Calculations on tetragonal TaVC2 (#123) with DFT (PBEsol) (remark: without LO-TO splitting) yield a highest-frequency Γ mode without LO–TO splitting of 698 cm-1. With r2SCAN meta-GGA, we obtain for CuSnO2 (P4/nmm) (remark: doubtful: it includes the strain energy of another functional's geometry) a ΔE_f of -0.92 eV per atom.